Calculations on a neutral Ge monovacancy in rutile GeO2 (biaxial ε∥ = -2% on (001), 24 atoms/cell) with GGA-PBE (remark: doubtful: the moment doesn't fit the electron count, so bands are partly filled on this k-mesh) yield a M_tot per cell of 3.775 μB and a largest on-site spin moment of 0.391 μB.